[r2SCAN] CuIr2Ni in C2/m, monoclinic: magnetisation μ0M = 0.34 T, P(EF) = -9 %
[r2SCAN+U+rVV10] Cl6Tl2V in I4/mmm, tetragonal: magnetisation μ0M = 0.052 T
[r2SCAN] F12K4NaZn3 in Im-3m, cubic: magnetisation μ0M = 0.043 T, P(EF) = -100 %
[r2SCAN] Ir3La2MnSb4 in P-4m2, tetragonal: magnetisation μ0M = 0.21 T, P(EF) = -3 %
[r2SCAN+rVV10] AmCl4 in P-1: magnetisation μ0M = 0.50 T
[r2SCAN] V5Mo6Mn in Immm: magnetisation μ0M = 0.030 T, P(EF) = 4 %
[r2SCAN] CaLa2Rh in R-3m: magnetisation μ0M = 0.036 T, P(EF) = 10 %
[r2SCAN] O16SrV4Y3 in P-4m2, tetragonal: magnetisation μ0M = 0.035 T, P(EF) = -96 %
[r2SCAN+U+rVV10] Br4CoCu in I-4, tetragonal: magnetisation μ0M = 0.14 T
[r2SCAN] MnRh6W in P4/mmm, tetragonal: magnetisation μ0M = 0.40 T, P(EF) = 19 %
[r2SCAN+U] C4Ni3O12Sr in R32, rhombohedral: magnetisation μ0M = 0.11 T
[r2SCAN] Yb2TeO6 in P321: magnetisation μ0M = 0.20 T